Simulation summary

We ran LAK ΔSCF on r²SCAN geometries on a Zn atom (neighbours O at 1.89 and 1.98 Å; H at 1.66 and 1.80 Å; nearest metal Zn at 2.72 Å; 1.66 Å from the defect) at an O vacancy holding two H (charge 0; as two H on metals; the missing O was bonded to 4 Zn; nearest metals Zn at 1.7 Å, Zn at 2.0 Å, Zn at 2.1 Å, Zn at 2.6 Å and In at 3.1 Å) in amorphous indium-zinc oxide (1:5 In:Zn) (remark: not checked against measurements; a learned potential made the glass) and found that its core-level Zn 2p binding-energy shift (relative to its element's mean in the defect-free film) is 0.55 eV.
When a Zn atom (neighbours O at 1.99, 2.03, 2.03 and 2.06 Å; nearest metal Zn at 2.78 Å; 2.34 Å from the defect) at interstitial H (charge +1; as a hydroxyl; nearest metals Zn at 2.3 Å, Zn at 2.4 Å, Zn at 2.5 Å, Zn at 2.8 Å and In at 3.3 Å) in amorphous indium-zinc oxide (1:3 In:Zn) is calculated with HSE06 ΔSCF on r²SCAN geometries (remark: not checked against measurements; a learned potential made the glass; includes a lasting rearrangement of the glass; without the cell's charged background, about 0.2 eV higher per unit of positive charge), the core-level Zn 2p binding-energy shift (relative to its element's mean in the defect-free film) is 0.33 eV.
We ran HSE06 ΔSCF on r²SCAN geometries on the metal atom (of those within 4 Å) whose 1s level changes most at interstitial H (charge +1) in amorphous In-Ga-Zn oxide (In:Ga:Zn = 1:3:6) (remark: not checked against measurements; a learned potential made the glass; without the cell's charged background, about 0.2 eV higher per unit of positive charge; some sites aren't minima in HSE06; some sites include a lasting rearrangement of the glass) and found that its core-level Zn 2p binding-energy shift (relative to its element's mean in the defect-free film, mean over 22 sites where that is Zn) is 0.33 eV, its core-level Zn 2p binding-energy shift (relative to its element's mean in the defect-free film, lowest of 22 sites where that is Zn) is -0.35 eV, its core-level Zn 2p binding-energy shift (relative to its element's mean in the defect-free film, highest of 22 sites where that is Zn) is 1.22 eV, its core-level Zn 2p binding-energy shift (relative to its element's mean in the defect-free film, mean over the 4 sites where it's bonded to 3 O) is 0.72 eV, its core-level Zn 2p binding-energy shift (relative to its element's mean in the defect-free film, mean over the 15 sites where it's bonded to 4 O) is 0.29 eV and its core-level Zn 2p binding-energy shift (relative to its element's mean in the defect-free film, mean over the 3 sites where it's bonded to 5 O) is -0.03 eV.
We ran HSE06 ΔSCF on r²SCAN geometries on a Zn atom (neighbours O at 2.03, 2.03 and 2.05 Å; H at 1.54 Å; nearest metal Zn at 2.67 Å; 1.54 Å from the defect) at an O vacancy with one H 2.2 Å away (charge -1; as H on metal; the missing O was bonded to 1 In and 3 Zn; the metals nearest to the vacant site are Zn at 1.5 Å, In at 1.9 Å, Zn at 2.4 Å, Zn at 2.5 Å and Zn at 3.7 Å) in amorphous In-Ga-Zn oxide (In:Ga:Zn = 2:1:2) (remark: not checked against measurements; a learned potential made the glass; metals trap two of the electrons, and in HSE06 such forms are almost never as stable as charge +1; without the cell's charged background, about 0.2 eV higher per unit of positive charge) and found that its core-level Zn 2p binding-energy shift (relative to its element's mean in the defect-free film) is 0.11 eV.
We ran LAK ΔSCF on r²SCAN geometries on a Zn atom (neighbours O at 1.92, 2.09 and 2.11 Å; H at 1.71 Å; nearest metal Zn at 2.72 Å; 1.71 Å from the defect) at an O vacancy holding two H (charge 0; as two H on metals; the missing O was bonded to 1 Ga and 2 Zn; nearest metals Ga at 1.8 Å, Zn at 2.0 Å, Zn at 2.1 Å, Zn at 2.8 Å and Zn at 3.7 Å) in amorphous gallium-zinc oxide (1:1 Ga:Zn) (remark: not checked against measurements; a learned potential made the glass) and found that its core-level Zn 2p binding-energy shift (relative to its element's mean in the defect-free film) is 0.04 eV.
We ran r²SCAN ΔSCF on a Zn atom (neighbours O at 1.85, 1.92 and 1.94 Å; nearest metal Ga at 2.90 Å; 2.46 Å from the defect) at an O vacancy (charge +2; the missing O was bonded to 3 In and 1 Zn; nearest metals In at 2.3 Å, In at 2.3 Å, Zn at 2.5 Å, In at 2.5 Å and Ga at 3.4 Å) in amorphous multicomponent oxide with In, Ga and Zn cations in a mole ratio of 3:2:1 (remark: not checked against measurements; a learned potential made the glass; includes a lasting rearrangement of the glass; without the cell's charged background, about 0.2 eV higher per unit of positive charge) and found that its core-level Zn 2p binding-energy shift (relative to its element's mean in the defect-free film) is 0.69 eV.
When a Zn–Al defect pair (Zn_{In}–Al_{In}) in cubic In2O3 (charge -1, on the In site with 6 O at 2.18 Å and the In site with 6 O at 2.13 to 2.23 Å, atom: Zn with 6 O at 2.06 to 2.35 Å, part of the defect) is calculated with PBEsol ΔSCF on r²SCAN geometries (remark: such values missed their lab check, which had only other elements), the core-level Zn 2p binding-energy shift (relative to Zn on In's site at charge -1) is 0.13 eV.
We ran HSE06 ΔSCF on r²SCAN geometries on a Zn atom (neighbours O at 1.97, 2.00 and 2.08 Å; H at 1.66 Å; nearest metal Zn at 3.00 Å; 1.66 Å from the defect) at an O vacancy holding one H (charge -1; as H on metal; the missing O was bonded to 1 In, 1 Ga and 2 Zn; nearest metals Ga at 1.5 Å, Zn at 1.9 Å, In at 2.0 Å, Zn at 2.7 Å and Zn at 2.8 Å) in amorphous In-Ga-Zn oxide (In:Ga:Zn = 5:1:6) (remark: not checked against measurements; a learned potential made the glass; it may ionize in a larger cell; metals trap two of the electrons, and in HSE06 such forms are almost never as stable as charge +1; without the cell's charged background, about 0.2 eV higher per unit of positive charge) and found that its core-level Zn 2p binding-energy shift (relative to its element's mean in the defect-free film) is 0.06 eV.